Calculated properties

compound	symmetry	system	theory	remark	γ_surf [J/m²]
orthorhombic ordered Sr0.5Ca0.5Ga (010) surface	Amm2, no. 38	film thickness 6.2 Å	PBEsol	-	0.68
hexagonal MgPt2Ga (11-20) surface	P63/mmc, no. 194	film thickness 10.6 Å	PBEsol	-	1.42
cubic Ir3Rh (111) surface	Pm-3m, no. 221	film thickness 17.6 Å	HSE03	doubtful: it includes the strain energy of another functional's geometry	2.61
monoclinic BaZnIn (010) surface	C2/m, no. 12	film thickness 5.0 Å	HSE06	doubtful: it includes the strain energy of another functional's geometry	0.53
orthorhombic Ta2Ti3C5 (010) surface	Immm, no. 71	film thickness 8.7 Å	BEEF-vdW	doubtful: it includes the strain energy of another functional's geometry	1.66
tetragonal MgCd4S3Te2 (100) surface	I-4m2, no. 119	film thickness 4.3 Å	r²SCAN	-	0.33
tetragonal Ca4AuZn (101) surface	P4/mmm, no. 123	film thickness 10.5 Å	optB88-vdW	doubtful: it includes the strain energy of another functional's geometry	0.87
trigonal MoZnInF6 (11-20) surface	P312, no. 149	film thickness 8.2 Å	PBEsol	-	0.49
monoclinic ordered PbS0.25Te0.75 (100) surface	C2/m, no. 12	film thickness 21.8 Å	WC	doubtful: it includes the strain energy of another functional's geometry	0.47
tetragonal MgCu4P2 (001) surface	P42/mnm, no. 136	film thickness 5.6 Å	PBEsol	-	1.17
tetragonal MoCuAl4 (101) surface	P4/mmm, no. 123	film thickness 16.9 Å	vdW-DF3-opt1	doubtful: it includes the strain energy of another functional's geometry	1.47
Ta2AuAl	P4/mmm	(110) surface, 6.0 Å film	MACE-MPA-0 (machine-learned potential)	-	2.01